First-principles data

At the vdW-DF2 level, GeSi7 in R3 shows a calculated E_gap of 0.00 eV.
According to DFT (PBEsol), SrCd2Ag3 in P6/mmm has a calculated E_gap of 0.00 eV.
At the TM level, Pt3Cu in I4/mmm (keeping the Co3Cu lattice) shows a calculated E_gap of 0.00 eV.
At the HSE06 hybrid DFT level, Mg2Hg2Se3Te in P3m1 shows a calculated E_gap of 0.84 eV.